- HCl-modified (3.4 nm⁻²) reconstructed a-Si$_3$N$_4$ surface with NH$_2$ and NH, recoil ejection of SiCl(NH2) from the surface, COM kick to SiCl(NH$_2$) along the outward normal, 2 Si-N bonds to slab, group's Si at depth 1.89 Å from topmost atom, A$_{cell}$ = 1.16 nm², T = 0 K: r2SCAN+rVV10 on r2SCAN geometries (remark: not checked against measurements; a learned potential made the glass) unrelaxed removal energy of neutral SiCl(NH$_2$) (all atoms fixed) 8.52 eV
- I/Ru(0001) with 11.9 I atoms nm⁻² adsorbed on the originally clean surface, reaction I(g) → I(surface), in-plane supercell area: 0.76 nm2: rev-vdW-DF2//r2SCAN+rVV10 (remark: r2SCAN+rVV10 missed its lab check; a rebuilt layer, which a real surface needn't reach) avg. reaction energy, zero to current coverage -2.22 eV